Computed values

Compound	Space group	Method	Enthalpy of formation [eV per atom]
Y₄Cu₃Al₅	#38	DFT (r2SCAN)	-0.45
U5Sb4	P63/mcm	r2SCAN+rVV10	-0.55
Ni3Bi2S2	C2/m	DFT (r2SCAN)	-0.30
C₂S₄F₂	#2	r2SCAN+D4	-0.17
SrBe₃O₄	#190	DFT (PBE)	-2.75
Rh4Cu2P3	I4/mmm	DFT (r2SCAN)	-0.56
CeFe₄B₄	#86	DFT (r2SCAN)	-0.31
Na₄Ni₃F₁₂	#148	r2SCAN+U	-2.44